Computed values

## BaCa2Mg (P4mm)
DFT (PBEsol) results
bulk modulus: 17 GPa

## intermetallic V3Cr3Au2 (R-3), 2/2 superlattice
SevenNet-0 (machine-learned potential) results
bulk modulus: 178 GPa

## intermetallic Pd2Pt2CoNi (P2_1/m), 2/2 superlattice
EAM (force field) results
bulk modulus: 226 GPa

## platinum boride Pt2B (Pnnm)
MACE-MPA-0 (machine-learned potential) results
bulk modulus: 230 GPa

## LuNi2Sb (P63/mmc)
PET-OMat-S (machine-learned potential) results
bulk modulus: 116 GPa

## V4C2SnGe (P-3m1), 2/2 superlattice
DFT (PBEsol) results
bulk modulus: 182 GPa

## CaRu2SiGe (I4mm)
SevenNet-l3i5 (machine-learned potential) results
bulk modulus: 116 GPa

## intermetallic Ta2WFe (P4/mmm)
DFT (PBEsol) results
bulk modulus: 247 GPa

## Rb2Al2BiAsH2 (Pc), 2 + 2 superlattice
PET-MAD-S 1.6+D3(BJ) (machine-learned potential) results
bulk modulus: 31 GPa

## HfZrNb4N2 (P4mm), 1 + 1 superlattice
PET-OMAD-S (machine-learned potential) results
bulk modulus: 177 GPa

## In4SbAs2P (Pm), 2/2 superlattice
PET-OMat-S (machine-learned potential) results
bulk modulus: 46 GPa

## lanthanum nickel platinum germanide La2NiPtGe4 (Amm2), 1/1 superlattice
SevenNet-l3i5 (machine-learned potential) results
bulk modulus: 86 GPa

## zirconium tantalum carbide ZrTaC2 (P-3m1), 3/3 superlattice
DFT (PBEsol) results
bulk modulus: 287 GPa

## intermetallic Mo6MgCd (P-4m2), 2/2 superlattice
DFT (PBEsol) results
bulk modulus: 214 GPa

## Nb2Ti2MoWCo2 (Pma2), 2/2 superlattice
PET-OMat-S (machine-learned potential) results
bulk modulus: 180 GPa

## palladium boride Pd2B (Pnnm)
hybrid DFT (HSE06) results
bulk modulus: 186 GPa